Computed values

We ran DFT (r2SCAN) on a Si dangling bond (backed by two Si and one O) near the interface of SiO2 on Si(001) (model 3) (0.7 Å into the Si from interface 2, total charge -1, reaction: Si-H + H in a bond of the channel → bare Si + H2) (remark: one path at one site in one model; the bonds that change differ from those named; the same calculation in HSE06 missed its lab check) and found that its energy of the initial state relative to the neutral dangling bond alone, H2 in the gas and an electron at the conduction edge of Si is 0.03 eV.